amorphous Ge22In16Te62 by r2SCAN meta-GGA (remark: a learned potential made the glass) => static dielectric constant 26.1
a-(Y2O3)0.312(Ta2O5)0.288(TiO2)0.4 by r2SCAN meta-GGA (remark: a learned potential made the glass) => static dielectric constant 21.8
a-(GeO2)0.6(ZnO)0.4 by r2SCAN meta-GGA (remark: a learned potential made the glass) => static dielectric constant 9.80
a-(Nb2O5)0.639(SiO2)0.246(TiO2)0.115 by r2SCAN meta-GGA (remark: a learned potential made the glass) => static dielectric constant 18.6